Computed values

1. Ge₂SiS₄ (space group #14): r²SCAN+rVV10 with HSE06 band edges depth of the n-type pinning level below EC 1.37 eV
2. SrAl2Sb2O7 (space group R32): r²SCAN with HSE06 band edges depth of the n-type pinning level below EC 0.65 eV
3. perovskite BaZrS3 (space group Pnma): r²SCAN+rVV10 with HSE06 band edges depth of the n-type pinning level below EC -0.98 eV
4. LiTaO₂ (space group #194): r²SCAN with HSE06 band edges depth of the n-type pinning level below EC 1.34 eV
5. Li₃DySb₂ (space group #164): r²SCAN with HSE06 band edges depth of the n-type pinning level below EC -0.62 eV
6. C₁₈H₁₂Lu₂O₁₄ (space group #2): r²SCAN+rVV10 with HSE06 band edges (remark: only lower bounds) depth of the n-type pinning level below EC 0.25 eV
7. K2ZnSb(SH)S3 (space group P-1): r²SCAN with HSE06 band edges depth of the n-type pinning level below EC 1.38 eV
8. TaVO5 (space group P21/c): r²SCAN with HSE06 band edges (remark: only lower bounds) depth of the n-type pinning level below EC -0.25 eV
9. AgMoO2(PO4) (space group P21/c): r²SCAN with HSE06 band edges depth of the n-type pinning level below EC 0.84 eV
10. Bi₄V₂O₁₁ (space group #2): r²SCAN with HSE06 band edges depth of the n-type pinning level below EC 0.91 eV
11. MgHg₂S₃ (space group #44): r²SCAN+rVV10 with HSE06 band edges depth of the n-type pinning level below EC -0.37 eV
12. Ag2TeO3 (space group P21/c): r²SCAN with HSE06 band edges depth of the n-type pinning level below EC 1.40 eV
13. ZrMo2O8 (space group C2/m): r²SCAN+rVV10 with HSE06 band edges (remark: only lower bounds) depth of the n-type pinning level below EC 0.19 eV
14. thortveitite-type dimagnesium diphosphate: r²SCAN with HSE06 band edges (remark: only lower bounds) depth of the n-type pinning level below EC 2.30 eV
15. Cs₃Al₂Sb₃ (space group #11): r²SCAN+rVV10 with HSE06 band edges depth of the n-type pinning level below EC -0.32 eV